{"compound": "Cd2SnSiO6", "space_group": "R3", "system": "on the lattice of Mg2SnSiO6", "method": "r²SCAN", "electron effective mass [m_e]": 0.31}
{"compound": "barium stannate", "space_group": "Cmmm, orthorhombic", "system": "fixed PbSnO3 cell", "experiment": "BaSnO3 (cubic perovskite, Pm-3m): band gap = 2.99 eV (single crystal, 298 K, indirect, melt-grown, undoped, optical absorption)", "method": "GW (G0W0@PBE)", "computed band gap [eV]": 1.7}
{"compound": "SnZn2S3", "space_group": "P3m1, trigonal", "method": "GGA-PBE", "electron effective mass [m_e]": 0.65}
{"compound": "ordered Hf0.5Zr0.5N", "space_group": "P4/nmm, tetragonal", "system": "biaxially strained by -3.6% in the (110) plane", "method": "DFT-LDA", "density of states within about 0.4 eV of the Fermi level [states/eV per atom]": 0.287}
{"compound": "MgCdZn4O6", "space_group": "P2/m, monoclinic", "system": "biaxially strained by -1.6% in the (001) plane", "method": "MACE-MPA-0 (machine-learned potential)", "volume [Å³/atom]": 10}
{"compound": "SnWO5", "space_group": "Pm", "system": "+2.25% biaxial strain in the (010) plane, other dimensions held", "method": "PET-OMat-S (machine-learned potential)", "energy relative to the unstrained cell [meV/atom]": 14.42, "mean in-plane stress, positive in tension [GPa]": 6.681}
{"compound": "WMo2ReS8", "space_group": "P3m1, trigonal", "system": "biaxially strained by +2% in the (0001) plane", "method": "optB88-vdW", "magnetic moment [μB/atom]": 0.0}
{"compound": "2H-silicon carbide", "system": "initially wurtzite", "experiment": "SiC (phase not stated): formation enthalpy = -0.33 eV/atom", "method": "r²SCAN", "formation energy [eV/atom]": -0.4}
{"compound": "ZrGe2SiO8", "space_group": "Cmm2, orthorhombic", "method": "HSE", "computed smallest direct gap [eV]": 4.123}
{"compound": "SnGe2SeTe2", "space_group": "Cm, monoclinic", "method": "SevenNet-0 (machine-learned potential)", "volume [Å³/atom]": 29}
{"compound": "cubic antiperovskite Ca3GeO", "method": "MACE-MPA-0 (machine-learned potential)", "remark": "without LO-TO splitting", "highest zone-center phonon [cm-1]": 317}
{"compound": "PbHgSe2", "system": "sheet", "method": "PET-MAD-S 1.6 (machine-learned potential)", "remark": "without LO-TO splitting", "highest zone-center phonon [cm-1]": 175}
{"compound": "osbornite (titanium nitride)", "system": "biaxially strained by +3% in the (001) plane", "method": "GGA-PBE", "remark": "without LO-TO splitting", "highest zone-center phonon [cm-1]": 531}
{"compound": "BiSb3Se6", "space_group": "R3m, rhombohedral", "method": "LAK", "remark": "doubtful: it includes the strain energy of another functional's geometry", "formation energy [eV/atom]": -0.2}
{"compound": "BiSbSe3", "space_group": "R3m, rhombohedral", "method": "PBE+D3", "formation energy [eV/atom]": -0.3}
{"compound": "Al2CS", "space_group": "R3m, rhombohedral", "method": "WC", "computed smallest direct gap [eV]": 1.755}
{"compound": "In3Sc2AlN6", "space_group": "P31m, trigonal", "method": "GGA-PBE", "remark": "doubtful", "hole mass (harmonic mean over directions) [m_e]": 0.576}
{"compound": "BaMgTi2O6", "space_group": "Pmm2", "method": "HSEsol", "computed smallest direct gap [eV]": 4.676}
{"compound": "ScTiO3", "space_group": "Pm-3m", "system": "at 4 GPa", "method": "MACE-MPA-0 (machine-learned potential)", "remark": "without LO-TO splitting", "highest zone-center phonon [cm-1]": 710}
{"compound": "ordered W0.5Mo0.5Se2", "system": "freestanding sheet, uniaxially strained in-plane by +3.6%, normal to a shortest lattice vector, remaining dimensions unchanged", "method": "GGA-PBEsol", "electron affinity [eV]": 3.9}
{"compound": "RuRh", "space_group": "C2, monoclinic", "method": "GGA-PBE", "density of states within about 0.2 eV of the Fermi level [states/eV per atom]": 0.973}
{"compound": "CsSnBrI2 perovskite", "space_group": "P4/mmm, tetragonal", "system": "biaxially strained by -1.5% in the (001) plane", "method": "rev-vdW-DF2", "mean in-plane stress, positive in tension [GPa]": -0.737}
{"compound": "PbSrHfTiO6", "space_group": "Pmm2, orthorhombic", "method": "GGA-PBEsol", "density [g/cm³]": 7.790, "mean distance to the nearest neighbour [Å]": 2.055, "lattice constant a [Å]": 5.616, "lattice constant b [Å]": 5.639, "lattice constant c [Å]": 4.154, "mean distance from the Pb site to its 12 nearest neighbours [Å]": 2.892}
{"compound": "FeCo9", "space_group": "Amm2", "system": "-1% uniaxial strain along [010]", "method": "GGA-PBE", "volume [Å³/atom]": 11}
{"compound": "CuPt-ordered Ga0.5Al0.5As", "system": "[0001] axis strained uniaxially by +3%", "method": "GGA-PBE", "computed smallest direct gap [eV]": 0.519}
{"compound": "Gd3Co6Sn5", "space_group": "Immm", "method": "PBE+U", "volume [Å³/atom]": 19}
{"compound": "Cd4SbB3O10", "space_group": "Cm, monoclinic", "method": "PBE+D3", "electron effective mass [m_e]": 1.03}
{"compound": "LiBaBi", "space_group": "P-62m", "system": "-1% uniaxial strain along [0001]", "method": "PBE+D3", "volume [Å³/atom]": 34}
{"compound": "MgScYO4", "space_group": "Aem2, orthorhombic", "system": "under an applied pressure of 3 GPa", "method": "GGA-PBE", "volume [Å³/atom]": 12}
{"compound": "AlIn2GaAs4", "space_group": "P-42m, tetragonal", "method": "r²SCAN", "hole mass (harmonic mean over directions) [m_e]": 0.121}
{"compound": "Ru2Al9", "space_group": "P2_1/c, monoclinic", "method": "GGA-PBE", "formation energy [eV/atom]": -0.4}
{"compound": "SrMn2P2", "space_group": "P-3m1, trigonal", "method": "r2SCAN+rVV10", "remark": "doubtful: it relaxed to a cell whose proportions differ from the given one's by over 8%", "magnetic moment [μB/atom]": 1.9}